{"formula": "Ge–Si bond cleavage in GeH3-SiH3 (SiGe cluster model) by HF2⁻ and NH4⁺ in aqueous solution", "case": "explicit solvation by 3 extra waters, 1 molar etchant in preassociated form, direct channel, not via an adduct", "xc": "LC-ωPBE-D3(BJ)/SMD//B3LYP-D4", "remark": "this method missed its lab check; ωB97M-V's barriers for Ge and SiGe are far above those from measured etch rates", "free energy of activation ΔG_act (25 °C, max. rise from reactants or any prior minimum) [kJ/mol]": 172.0, "lg(k/s⁻¹) per bond from Eyring theory at 25 °C and c(preassociated etchant) = 1 mol/L": -17.3}
{"formula": "Si-C scission of SiF3-CF3 by HF2⁻ in water, modelling a low-k film before or after plasma exposure", "case": "associative attack at 1 molar etchant, with 3 more water molecules included explicitly", "xc": "r2SCAN-D4/SMD//B3LYP-D4", "remark": "this method missed its lab check", "free energy of activation ΔG_act (25 °C, max. rise from reactants or any prior minimum) [kJ/mol]": 103.8, "log10 k (Eyring, per bond, k in s⁻¹, 25 °C, 1 M etchant)": -5.4}
{"formula": "wet-etch step in which aqueous OH⁻ breaks the Si-H bond of the silicon model cluster SiH(SiH3)(OH)-H", "case": "associative attack at 1 molar etchant, with 3 more water molecules included explicitly", "xc": "DLPNO-CCSD(T)/CBS//B3LYP-D4 plus ωB97M-V/SMD solvation", "remark": "this method missed its lab check", "free energy of activation ΔG_act (25 °C, max. rise from reactants or any prior minimum) [kJ/mol]": 60.6, "log10 k (Eyring, per bond, k in s⁻¹, 25 °C, 1 M etchant)": 2.2}
{"formula": "NH3-aided attack of water that breaks the Ge–Ge bond of the Ge cluster model GeH(GeH3)(OH)-GeH3 in the aqueous phase", "case": "associative attack at 1 molar etchant, with 3 more water molecules included explicitly", "xc": "ωB97M-V/C-PCM//B3LYP-D4", "remark": "this method missed its lab check; ωB97M-V's barriers for Ge and SiGe are far above those from measured etch rates", "free energy of activation ΔG_act (25 °C, max. rise from reactants or any prior minimum) [kJ/mol]": 115.7, "log10 k (Eyring, per bond, k in s⁻¹, 25 °C, 1 M etchant)": -7.5}
{"formula": "aqueous-phase Ge–Ge cleavage reaction of GeH2(GeH3)-GeH3 (a cluster model for Ge) with F⁻", "case": "no additional explicit waters, 1 M etchant, direct pathway without adduct formation", "xc": "r2SCAN-D4/SMD//B3LYP-D4", "remark": "this method missed its lab check; rough, as its top isn't a saddle; with so few waters the barrier may be far off; ωB97M-V's barriers for Ge and SiGe are far above those from measured etch rates", "free energy of activation ΔG_act (25 °C, max. rise from reactants or any prior minimum) [kJ/mol]": 57.2, "log10 k (Eyring, per bond, k in s⁻¹, 25 °C, 1 M etchant)": 2.8}
{"formula": "rupture of the Si–O linkage of Si(OSiH3)(OH)2-OH (a molecular model of SiO2) on attack by HF together with HCl in water", "case": "explicit solvation by 3 extra waters, 1 molar etchant in preassociated form, associative channel, distinct from the lowest channel identified", "xc": "ωB97M-V/SMD//B3LYP-D4", "remark": "this method missed its lab check", "free energy of activation ΔG_act (25 °C, max. rise from reactants or any prior minimum) [kJ/mol]": 56.2}
{"formula": "silicon nitride wet-etch step in which water, aided by H3PO4, cleaves the Si-N bond of the model cluster Si(OH)3-NHSi(NH2)3 in aqueous solution", "case": "associative attack at 1 molar etchant, with 3 more water molecules included explicitly", "xc": "r2SCAN-D4/SMD//B3LYP-D4", "remark": "this method missed its lab check; ωB97M-V's Si-N barriers are far below those from measured etch rates", "free energy of activation ΔG_act (25 °C, max. rise from reactants or any prior minimum) [kJ/mol]": 60.1, "log10 k (Eyring, per bond, k in s⁻¹, 25 °C, 1 M etchant)": 2.3}
{"formula": "Ge-Ge bond oxidation of Ge(OH)3-GeH3 (germanium cluster model) by H2O2 with HF in aqueous solution", "case": "3 explicit H2O added, c(etchant) = 1 mol/L, etchant parts already associated, alternative path other than the lowest, multistep oxidation", "xc": "ωB97M-V/C-PCM//B3LYP-D4", "remark": "this method missed its lab check; rough, as a constrained structure stands in for a saddle; ωB97M-V's barriers for Ge and SiGe are far above those from measured etch rates", "free energy of activation ΔG_act (25 °C, max. rise from reactants or any prior minimum) [kJ/mol]": 124.0}
{"formula": "aqueous cleavage of the In-O bond of In(OH)2(H2O)-OZn(OH)(H2O)2 (a cluster model of an oxide of In, Ga, Zn or Sn, such as IGZO or ITO) by H3PO4", "case": "with 3 extra explicit water molecules and 1 M etchant, route where the new group first attaches to the metal", "xc": "ωB97M-V/C-PCM//B3LYP-D4", "remark": "this method missed its lab check; the metal has fewer neighbors than in many solids, so may react far more easily than its film; the metal may hold too few waters; ωB97M-V's barriers on metals are below measured ones; forms with a further bridge, which can be much lower, were left out", "Gibbs free energy barrier at 25 °C (largest rise from the reactants or any preceding minimum, including off-path minima) [kJ/mol]": 44.5, "log10 k (Eyring, per bond, k in s⁻¹, 25 °C, 1 M etchant)": 5.0}
{"formula": "oxidation of the Ge–Si bond in the SiGe cluster model GeH2F-SiH3 by HO2⁻ in water", "case": "3 additional explicit waters, etchant concentration 1 mol L⁻¹, via a stepwise oxidation mechanism, not the lowest route located", "xc": "ωB97M-V/C-PCM//B3LYP-D4", "remark": "this method missed its lab check; rough, as a constrained structure stands in for a saddle; the vibrations don't confirm a saddle; ωB97M-V's barriers for Ge and SiGe are far above those from measured etch rates", "free energy of activation ΔG_act (25 °C, max. rise from reactants or any prior minimum) [kJ/mol]": 45.3}
{"formula": "aqueous cleavage of the Si-N bond of SiF3-N(SiH3)2 (a cluster model of silicon nitride) by acetic acid", "case": "associative attack at 1 molar etchant, with 3 more water molecules included explicitly", "xc": "ωB97M-V/SMD//B3LYP-D4", "remark": "this method missed its lab check; another of the molecules may react from a side branch more easily; ωB97M-V's Si-N barriers are far below those from measured etch rates", "free energy of activation ΔG_act (25 °C, max. rise from reactants or any prior minimum) [kJ/mol]": 47.1, "log10 k (Eyring, per bond, k in s⁻¹, 25 °C, 1 M etchant)": 4.5, "log10 of the dilute-limit bimolecular TST rate constant per bond in M⁻¹ s⁻¹ at 25 °C": 4.5}
{"formula": "aqueous-phase rupture of the Si-H bond of the Si model Si(SiH3)F2-H by F⁻ accompanied by NH4⁺", "case": "explicit solvation by 3 extra waters, 1 molar etchant in preassociated form, associative channel, distinct from the lowest channel identified", "xc": "LC-ωPBE-D3(BJ)/SMD//B3LYP-D4", "remark": "this method missed its lab check; rough, as a constrained structure stands in for a saddle", "free energy of activation ΔG_act (25 °C, max. rise from reactants or any prior minimum) [kJ/mol]": 96.4}
{"formula": "the aqueous cleavage of the Si-Ge bond of Si(OH)3-GeH3 (a cluster model of SiGe) by OH⁻ with N(CH3)4⁺", "case": "3 further explicit waters, etchant at 1 mol/L, its parts already together, associative path", "xc": "LC-ωPBE-D3(BJ)/SMD//B3LYP-D4", "remark": "this method missed its lab check; ωB97M-V's barriers for Ge and SiGe are far above those from measured etch rates", "free energy of activation ΔG_act (25 °C, max. rise from reactants or any prior minimum) [kJ/mol]": 57.6, "lg(k/s⁻¹) per bond from Eyring theory at 25 °C and c(preassociated etchant) = 1 mol/L": 2.7}
{"formula": "aqueous-phase hydrolysis of the Ge-O linkage by H3O⁺ in the Ge(OH)3-OGe(OH)3 cluster representing GeO2", "case": "6 additional explicit waters, etchant concentration 1 mol/L, associative mechanism, alternative to the lowest-energy path located", "xc": "ωB97M-V/C-PCM//B3LYP-D4", "remark": "this method missed its lab check; probably too high, as the hydronium must stay beside the bond", "free energy of activation ΔG_act (25 °C, max. rise from reactants or any prior minimum) [kJ/mol]": 85.1}
{"formula": "Si–C bond cleavage by HF in the low-k organosilicate cluster model Si(OH)3-CH3 in aqueous solution", "case": "1 M etchant, no further explicit water, associative path", "xc": "LC-ωPBE-D3(BJ)/SMD//B3LYP-D4", "remark": "this method missed its lab check", "free energy of activation ΔG_act (25 °C, max. rise from reactants or any prior minimum) [kJ/mol]": 159.8, "log10 k (Eyring, per bond, k in s⁻¹, 25 °C, 1 M etchant)": -15.2}
{"formula": "Si–O bond cleavage in Si(OSiH3)2(OH)-OH (a cluster model of SiO2) by H3PO4 together with H3O⁺ in aqueous solution", "case": "explicit solvation by 3 extra waters, 1 molar etchant in preassociated form, associative channel, distinct from the lowest channel identified", "xc": "r2SCAN-D4/SMD//B3LYP-D4", "remark": "this method missed its lab check", "free energy of activation ΔG_act (25 °C, max. rise from reactants or any prior minimum) [kJ/mol]": 62.4}